r2SCAN+rVV10 predicts that a slab of hexagonal wurtzite Al0.75Y0.25N(0001) in contact on both sides with the Zr-terminated surface of short-circuited ZrB2(0001) electrodes (N = 8 cation planes, zigzag-chain ordering of the minority cation, ZrB2 (AlB2 type) strained to the film, sharp interfaces, monodomain, planes counted along P) (remark: not checked against measurements; the electrode is strained by up to 5.6%) has a layer-resolved out-of-plane cation–anion polar shift (cation layer 1) of 0.71 Å, a layer-resolved out-of-plane cation–anion polar shift (cation layer 2) of 0.63 Å, a layer-resolved out-of-plane cation–anion polar shift (cation layer 3) of 0.61 Å, a layer-resolved out-of-plane cation–anion polar shift (cation layer 4) of 0.61 Å, a layer-resolved out-of-plane cation–anion polar shift (cation layer 5) of 0.61 Å and a layer-resolved out-of-plane cation–anion polar shift (cation layer 6) of 0.63 Å.
r2SCAN+rVV10 predicts that a shorted MIM capacitor with a wurtzite Al0.67Sc0.33N(0001) dielectric and Pt(111) electrodes (8 cation planes thick, ordered alloy with zigzag chains of the rarer cation, fcc Pt strained to fit the film, abrupt single-domain model, polarized from bottom to top, with one N vacancy in the layer of cation plane 6 from the bottom, one per 55 Å², neutral cell, planes counted from the interface that the polarization points away from) (remark: not checked against measurements) has a layer-resolved out-of-plane cation–anion polar shift (cation layer 1) of 0.41 Å, a layer-resolved out-of-plane cation–anion polar shift (cation layer 2) of 0.47 Å, a layer-resolved out-of-plane cation–anion polar shift (cation layer 3) of 0.47 Å, a layer-resolved out-of-plane cation–anion polar shift (cation layer 4) of 0.47 Å, a layer-resolved out-of-plane cation–anion polar shift (cation layer 5) of 0.46 Å and a layer-resolved out-of-plane cation–anion polar shift (cation layer 6) of 0.53 Å.
r2SCAN+rVV10 predicts that ferroelectric orthorhombic (Pca2_1) Hf0.5Zr0.5O2(111) sandwiched between short-circuited Ir(111) electrodes (6 cation planes thick, ordered alloy, fcc Ir strained to fit the film, abrupt single-domain model, polarization counted from cubic fluorite, polarized from bottom to top, with one O vacancy in the outermost layer at the bottom interface, one per 45 Å², neutral cell, planes counted from the interface that the polarization points away from) (remark: not checked against measurements) has a layer-resolved out-of-plane cation–anion polar shift (cation layer 1) of 0.10 Å, a layer-resolved out-of-plane cation–anion polar shift (cation layer 2) of 0.17 Å, a layer-resolved out-of-plane cation–anion polar shift (cation layer 3) of 0.18 Å, a layer-resolved out-of-plane cation–anion polar shift (cation layer 4) of 0.18 Å, a layer-resolved out-of-plane cation–anion polar shift (cation layer 5) of 0.18 Å and a layer-resolved out-of-plane cation–anion polar shift (cation layer 6) of 0.24 Å.